{"formula": "bare W(110)", "case": "(cyclopentadienyl)tris(dimethylamido)zirconium adsorbed on a full inhibitor layer of (dimethylamino)trimethylsilane (bound by SiMe3(NMe2) → SiC5H14N* + ½ H2; 2.0 per nm²), less one molecule per cell,, 1.48 nm² cell, gas at 10 Pa", "xc": "transition-state theory on rev-vdW-DF2//r²SCAN+rVV10", "remark": "not checked against measurements; with estimated vibrations", "log10 of the equilibrium fractional coverage by the intact molecule, ignoring reactions (250 °C)": -2.1}
{"formula": "non-crystalline HfO2 with 6.7 surface OH groups per square nanometer", "case": "reaction Hf(NMe2)4 → HfC8H24N4(H)* (in which the surface's O-H bond parts, with what it took from the surface in brackets; Hf(NMe2)4 = tetrakis(dimethylamido)hafnium) at a full inhibitor layer of 1-hexyne (bound by BuCCH + OH* → C6H9* + H2O; 5.0 per nm²), A = 1.19 nm² per cell", "xc": "optB88-vdW//r²SCAN+rVV10", "remark": "not checked against measurements; a product has no bond to the surface, and might desorb; one patch of a glass that a learned potential made; the inhibitors move aside, over an unknown barrier", "reaction energy (from the separated reactants to the adsorbed products) [eV]": 1.57}
{"formula": "SiO2 (amorphous, 4.1 surface F per nm²)", "case": "bis(cyclopentadienyl)ruthenium adsorbed, A = 1.45 nm² per cell", "xc": "r²SCAN+rVV10", "remark": "not checked against measurements; one patch of a glass that a learned potential made; the slab has a lower form", "molecular adsorption energy (negative if bound) [eV]": -0.62}
{"formula": "bare Ru(0001)", "case": "Si(NCO)4 adsorbed, 1.01 nm² cell", "xc": "transition-state theory on rev-vdW-DF2//r²SCAN+rVV10", "remark": "this method missed its lab check on desorption", "Arrhenius activation energy of molecular desorption (250 °C) [eV]": 2.41, "log10 of the rate constant of molecular desorption in s⁻¹ (150 °C)": -5.8, "log10 of the rate constant of molecular desorption in s⁻¹ (250 °C)": -0.3, "log10 of the rate constant of molecular desorption in s⁻¹ (350 °C)": 3.4, "log10 of the rate constant of molecular desorption in s⁻¹ (450 °C)": 6.1}